Simulation summary

[rev-vdW-DF2] tellurium(VI) oxide (TeO3) (space group P-42_1c, No. 114): median photon energy of the optical transitions = 2.978 eV
[r2SCAN] Sc2AlNbO7 (scandium aluminum niobium oxide) (space group C2/m, No. 12), C2/m configuration, 0% heteroatomic pairs: median photon energy of the optical transitions = 8.421 eV, total energy with respect to the Cm-ordered phase = 85.96 meV/atom
[r2SCAN] Br3 I1 K2 Mg1 (space group Immm, No. 71), at a pressure of 1.5 GPa: median photon energy of the optical transitions = 8.689 eV
[DD-RSH-CAM] alpha-CO (space group P213), -2.4% uniaxial strain along [001]: median photon energy of the optical transitions = 18.73 eV